Simulation summary

According to r2SCAN, an O atom (bonded to 1 Ga and 3 Zn; to 1 Ga and 2 Zn without the defect; 3.55 Å from the defect) at an O vacancy holding one H (charge +1; as H on metal; the missing O was bonded to 1 Ga and 2 Zn; nearest metals Ga at 1.7 Å, Zn at 1.8 Å, Zn at 2.4 Å, Zn at 3.3 Å and Zn at 3.4 Å) in low-density amorphous InGaZnO₄ (5.53 g/cm³) (remark: not checked against measurements; a learned potential made the glass; without the cell's charged background, about 0.2 eV higher per unit of positive charge; with the core hole its sign may differ) has an initial-state O 1s core-level binding energy shift relative to the O average in the defect-free film of 0.16 eV and an O 1s binding energy shift without final-state effects, relative to the same atom in the absence of the defect of 0.52 eV.